Simulation summary

We ran DFT (r2SCAN) on TiSnPb2O6 in P4mm, No. 99 and found that its formation energy is -2.1 eV per atom.

We ran TPSS on MgCdZn2O4 in Ima2 (remark: doubtful: it includes the strain energy of another functional's geometry) and found that its formation energy is -1.6 eV per atom.

When TaBiCd2O6 in R-3, No. 148 is calculated with revPBE (remark: doubtful: it includes the strain energy of another functional's geometry), the formation energy is -1.6 eV per atom.

When NiInBa2O5 in Fmmm, No. 69 is calculated with PBE+U, the formation energy is -2.1 eV per atom.

When Ti2PbBaO6 in Pmm2, No. 25 is calculated with SevenNet-0 (machine-learned potential), the formation energy is -2.7 eV per atom.

We ran DFT (r2SCAN) on RhFe3 in R-3m, No. 166 (remark: doubtful: it includes the strain energy of another functional's geometry) and found that its formation energy is 0.0 eV per atom.

When Ti3Si3C5 in Cm is calculated with DFT (PBE) (remark: doubtful: it includes the strain energy of another functional's geometry), the formation energy is 0.0 eV per atom.

We ran DFT (PBEsol) on Ni4SiGe in P-6m2, No. 187 and found that its formation energy is -0.5 eV per atom.